Compound & Symmetry & Method & Result \\
\hline
Pt5Al2Ge & #55 & r2SCAN & avg. Bader vol. (Pt) 19.4 Å^3; avg. Bader vol. (Al) 5.2 Å^3; avg. Bader vol. (Ge) 11.2 Å^3 \\
K2UNp2Se6 & #12 & r2SCAN+rVV10 & avg. Bader vol. (K) 22.3 Å^3; avg. Bader vol. (U) 21.1 Å^3; avg. Bader vol. (Np) 22.2 Å^3; avg. Bader vol. (Se) 39.6 Å^3 \\
Y3ZrP4 & Cmmm & r2SCAN & avg. Bader vol. (Y) 14.7 Å^3; avg. Bader vol. (Zr) 14.3 Å^3; avg. Bader vol. (P) 28.5 Å^3 \\
K2CuVS4 & #70 & r2SCAN+rVV10 & avg. Bader vol. (K) 21.1 Å^3; avg. Bader vol. (Cu) 13.4 Å^3; avg. Bader vol. (V) 9.5 Å^3; avg. Bader vol. (S) 31.6 Å^3 \\
LaAg3Zn2 & #63 & r2SCAN & avg. Bader vol. (La) 24.6 Å^3; avg. Bader vol. (Ag) 21.6 Å^3; avg. Bader vol. (Zn) 15.7 Å^3 \\
Ca4Zn & I4/mmm & r2SCAN & avg. Bader vol. (Ca) 31.5 Å^3; avg. Bader vol. (Zn) 47.7 Å^3 \\
Li3VO4 & Pmn21 & r2SCAN & avg. Bader vol. (Li) 3.0 Å^3; avg. Bader vol. (V) 7.3 Å^3; avg. Bader vol. (O) 16.8 Å^3 \\
BaYCuCoO5 & P4mm & r2SCAN+U & avg. Bader vol. (Ba) 21.9 Å^3; avg. Bader vol. (Y) 11.9 Å^3; avg. Bader vol. (Cu) 9.8 Å^3; avg. Bader vol. (Co) 8.6 Å^3; avg. Bader vol. (O) 12.4 Å^3 \\
AuInSb2 & P2/m & r2SCAN+rVV10 & avg. Bader vol. (Au) 25.4 Å^3; avg. Bader vol. (In) 23.9 Å^3; avg. Bader vol. (Sb) 27.3 Å^3 \\
C16H13NO4S & #2 & r2SCAN+rVV10 & avg. Bader vol. (C) 10.1 Å^3; avg. Bader vol. (H) 6.4 Å^3; avg. Bader vol. (O) 17.3 Å^3; avg. Bader vol. (N) 13.8 Å^3; avg. Bader vol. (S) 5.6 Å^3 \\
Sr3Ag3Sn8 & #12 & r2SCAN & avg. Bader vol. (Sr) 20.6 Å^3; avg. Bader vol. (Ag) 24.6 Å^3; avg. Bader vol. (Sn) 30.6 Å^3 \\
Gd3Ni2Hg2 & #65 & r2SCAN & avg. Bader vol. (Gd) 18.8 Å^3; avg. Bader vol. (Ni) 17.5 Å^3; avg. Bader vol. (Hg) 31.5 Å^3 \\
Ca2AlSbO6 & P21/c & r2SCAN & avg. Bader vol. (Ca) 11.1 Å^3; avg. Bader vol. (Al) 3.2 Å^3; avg. Bader vol. (Sb) 8.5 Å^3; avg. Bader vol. (O) 12.7 Å^3 \\
Pd4AuSb & C2/m & r2SCAN & avg. Bader vol. (Pd) 15.6 Å^3; avg. Bader vol. (Au) 17.8 Å^3; avg. Bader vol. (Sb) 16.9 Å^3 \\
Rb3Ta2BS11 & Cc & r2SCAN+rVV10 & avg. Bader vol. (Rb) 27.8 Å^3; avg. Bader vol. (Ta) 12.0 Å^3; avg. Bader vol. (B) 4.6 Å^3; avg. Bader vol. (S) 29.1 Å^3 \\
SnP2O6 & #15 & r2SCAN & avg. Bader vol. (Sn) 22.2 Å^3; avg. Bader vol. (P) 2.9 Å^3; avg. Bader vol. (O) 17.6 Å^3 \\
Na3TlTh2Te6 & #12 & r2SCAN+rVV10 & avg. Bader vol. (Na) 10.6 Å^3; avg. Bader vol. (Tl) 31.1 Å^3; avg. Bader vol. (Th) 24.4 Å^3; avg. Bader vol. (Te) 49.5 Å^3 \\
La6Ga2ON & #225 & r2SCAN+rVV10 & avg. Bader vol. (La) 25.1 Å^3; avg. Bader vol. (Ga) 37.9 Å^3; avg. Bader vol. (O) 12.2 Å^3; avg. Bader vol. (N) 13.6 Å^3 \\
GdZnSn2 & P4/nmm & r2SCAN & avg. Bader vol. (Gd) 19.0 Å^3; avg. Bader vol. (Zn) 17.5 Å^3; avg. Bader vol. (Sn) 28.9 Å^3 \\
Mg8Ag & #139 & r2SCAN & avg. Bader vol. (Mg) 17.6 Å^3; avg. Bader vol. (Ag) 51.7 Å^3 \\
Ni4Fe4PdS8 & F-43m & r2SCAN & avg. Bader vol. (Ni) 12.0 Å^3; avg. Bader vol. (Fe) 10.9 Å^3; avg. Bader vol. (Pd) 16.8 Å^3; avg. Bader vol. (S) 20.6 Å^3 \\
La2HBr3 & #12 & r2SCAN+rVV10 & avg. Bader vol. (La) 25.5 Å^3; avg. Bader vol. (H) 11.3 Å^3; avg. Bader vol. (Br) 35.7 Å^3 \\
Ba2Au5Bi3 & #72 & r2SCAN+rVV10 & avg. Bader vol. (Ba) 27.7 Å^3; avg. Bader vol. (Au) 26.7 Å^3; avg. Bader vol. (Bi) 27.8 Å^3 \\
Zr2O & #164 & r2SCAN & avg. Bader vol. (Zr) 18.6 Å^3; avg. Bader vol. (O) 11.1 Å^3 \\
Fe2RuGa & #123 & r2SCAN & avg. Bader vol. (Fe) 11.4 Å^3; avg. Bader vol. (Ru) 16.7 Å^3; avg. Bader vol. (Ga) 12.5 Å^3 \\
Fr4NpF10 & #87 & r2SCAN+U & avg. Bader vol. (Fr) 41.6 Å^3; avg. Bader vol. (Np) 13.3 Å^3; avg. Bader vol. (F) 16.4 Å^3 \\
NaCePu2Se4 & #10 & r2SCAN+rVV10 & avg. Bader vol. (Na) 9.2 Å^3; avg. Bader vol. (Ce) 21.9 Å^3; avg. Bader vol. (Pu) 22.5 Å^3; avg. Bader vol. (Se) 33.4 Å^3 \\
V4Mo5 & C2/m & r2SCAN & avg. Bader vol. (V) 11.1 Å^3; avg. Bader vol. (Mo) 17.2 Å^3 \\
La3MgPt8 & #160 & r2SCAN & avg. Bader vol. (La) 19.6 Å^3; avg. Bader vol. (Mg) 7.3 Å^3; avg. Bader vol. (Pt) 20.8 Å^3 \\
SmMoO4Br & P-1 & r2SCAN & avg. Bader vol. (Sm) 15.7 Å^3; avg. Bader vol. (Mo) 10.9 Å^3; avg. Bader vol. (O) 16.3 Å^3; avg. Bader vol. (Br) 36.7 Å^3 \\
Sr2Pd4CuSi3 & P-4m2 & r2SCAN & avg. Bader vol. (Sr) 17.3 Å^3; avg. Bader vol. (Pd) 21.4 Å^3; avg. Bader vol. (Cu) 14.6 Å^3; avg. Bader vol. (Si) 16.7 Å^3 \\
Ni3CuN & #221 & r2SCAN & avg. Bader vol. (Ni) 10.3 Å^3; avg. Bader vol. (Cu) 12.3 Å^3; avg. Bader vol. (N) 7.5 Å^3 \\